DFT results

* monoclinic C1 N1 Nb1 Ti1(010) surface [C2/m], thickness t = 7.7 Å: r²SCAN D(E) averaged from about 0.2 eV below to about 0.2 eV above E_F 0.411 states/eV per atom
* tetragonal C1 Hf2 N1(110) surface [P4/mmm], thickness t = 6.8 Å: GGA-PBEsol D(E) averaged from about 0.2 eV below to about 0.2 eV above E_F 0.261 states/eV per atom